Computed values

## P adatom on the stepped Ir(211) surface, P coverage 1.4 atoms/nm², lowest-energy site
rev-vdW-DF2 results
remark: this method missed its lab check on pure metals
adsorption energy of P relative to gas-phase PH3 − 3/2 H2 (negative = exothermic): -2.81 eV

## one He atom on free-standing monolayer h-BN with a triangular 16-atom hole (ten B and six N) whose 12 rim atoms are replaced by O, relaxed defect asymmetric between its two sides, one designated the upper
HSE06-D3(BJ) on r2SCAN+rVV10 geometries results
remark: r2SCAN+rVV10 missed its lab check on the few such cases measured
upper-side physisorption binding energy, negative if binding is favourable: -0.004 eV

## clean InAs(111)B-2×2, reaction InCH3(g) → InCH3* (adsorption of a growth species), 1.92 nm² cell
rev-vdW-DF2//r2SCAN+rVV10 results
remark: not checked against measurements; includes a rearrangement of the surface
adsorption energy (negative values indicate binding): -1.34 eV

## atomic N on the stepped Ru(10-15) surface, 1.0 N atoms/nm², most stable site
r2SCAN+rVV10 on rescaled rev-vdW-DF2 geometries results
remark: the same calculation in rev-vdW-DF2 missed its lab check on pure metals
adsorption energy of N relative to gas-phase NH3 − 3/2 H2 (negative = exothermic): -0.49 eV